{"compound": "Mo(110)-(2×1) with 0.5 ML of O in threefold hollow sites", "system": "surface Mo atom (bonded to O and 10 Mo, and to N of the adsorbate; 1.0 Å below the adsorbate-free surface's top heavy atom) beside intact adsorbed aniline, coverage 0.89 per nm²", "method": "r2SCAN on r2SCAN+rVV10 geometries", "net Bader charge of the molybdenum atom in the ground state [e]": 0.51, "atoms-in-molecules (AIM) charge on Mo with the core vacancy present and its charge counted [e]": 0.08}